At the PBEsol+DMFT at 600 K with a fixed double counting, paramagnetic level, FeO3 (Pm-3m, cubic) (double counting: fixed, bands: pbesol, kelvin: 600) shows a band gap of the paramagnetic state from DMFT of 0.0 eV, a largest screened local moment along one axis from paramagnetic DMFT of 1.69 μ_B and a maximum root-mean-square z component of the instantaneous local moment in DMFT of 2.33 μ_B.
At the DFT (r2SCAN) level, a cristobalite-type BO4P(112) slab shows a surface formation energy of 0.92 J/m².
At the DFT (r2SCAN) level, Co5Ge3Ni (Pnma, orthorhombic) shows an incompressibility of 191 GPa.
At the DFT (r2SCAN) level, gamma′-Fe3NPd shows a formation energy of -0.15 eV per atom.
According to DFT (r2SCAN), a LuN4O12Rb(100) slab (P-421c, tetragonal) has a surface formation energy of 0.11 J/m².
At the DFT (r2SCAN) level, a FeMnO3(10-14) slab (R3, rhombohedral) shows a surface formation energy of 1.07 J/m².
According to DFT (r2SCAN), Be4Mo2CN4 (R3m) has a mass density of 5.47 g cm⁻³, an energy above the lowest-energy combination of other phases of 104 meV atom⁻¹ and a cohesive energy of the solid of 5.65 eV per atom.
According to r2SCAN+rVV10, CuPPd (P-62m, hexagonal) has a formation energy of -0.19 eV per atom.
At the DFT (r2SCAN) level, Li3(B2H7)(BH4)2 (P1) shows a formation energy of -0.29 eV per atom.
According to DFT (r2SCAN), GeScV2 (Pmmm, orthorhombic) has a net magnetization of 0.03 Bohr magnetons per atom.
At the DFT (r2SCAN) level, Br9Cs3Cu2 (R-3c, rhombohedral) shows a formation energy of -1.05 eV per atom.
At the DFT (r2SCAN) level, MgB2C6 (F222) shows an elastic shear modulus of 99 GPa and a tensile modulus of 244 GPa.
According to DFT (r2SCAN), FeGaMg (C2/m, monoclinic) has a mass density of 5.40 g cm⁻³, a cohesive energy of the solid of 3.20 eV per atom and a total density of states (TDOS) at EF of 0.455 per eV per atom.
According to DFT (r2SCAN), Hf3O4 (P21, monoclinic) has a mass density of 10.84 g cm⁻³, an energy above the lowest-energy combination of other phases of 59 meV atom⁻¹, a cohesive energy of the solid of 7.56 eV per atom and a total density of states (TDOS) at EF of 0.09 per eV per atom.
According to hybrid DFT (HSE06), Ba4Mn3O10 (Cmce, orthorhombic) has a mean altermagnetic spin-splitting energy calculated with the HSE06 hybrid functional of 0.009 eV.
According to DFT (r2SCAN), BaCaO5Pd2 (P21/m, monoclinic) has a mean atomic volume of 13.5 Å³/atom.
According to DFT (r2SCAN), an Al3Ca2Mn(201) slab (C2, monoclinic) has a surface formation energy of 1.05 J/m².
At the r2SCAN+rVV10 level, ordered In0.5Al0.5Se (C2/c, monoclinic) shows an incompressibility of 25 GPa.
According to r2SCAN+U, NiO2Sc (R-3m, rhombohedral) has a largest local moment of 0.95 μ_B, a spontaneous magnetization of 0.00 T and an energy gain of the FM state over the most stable alternative spin configuration of -9 meV per magnetic atom.
According to DFT (r2SCAN), AgBHf2O6 (P21/m, monoclinic) has a mean atomic volume of 13.1 Å³/atom.
At the DFT (r2SCAN) level, O24Ru4Sr8TeW (C2/m, monoclinic) shows a largest local moment of 1.31 μ_B, a spontaneous magnetization of 0.00 T and an energy gain of the FM state over the most stable alternative spin configuration of -54 meV per magnetic atom.
According to r2SCAN+U, O6TiVZr (P21/c, monoclinic) has a computed band-gap energy of 0.93 eV.
At the r2SCAN+rVV10 level, a CoHO2(001) slab (Pnma, orthorhombic) (no spin) shows a surface formation energy of 1.29 J/m².
According to classical Monte Carlo in a field (on HSE06's couplings and r2SCAN+U's moments), AlVO3 (R3c) has a peak volumetric MCE entropy change (ΔB = 5 T) of 66 mJ/(cm³ K) and a peak specific magnetic entropy change (ΔB = 5 T) of 14.7 J/(kg K).